First-principles data

- Ba₄Ge₄H [Pmc2₁, No. 26]: r²SCAN+rVV10 formation enthalpy -0.71 eV per atom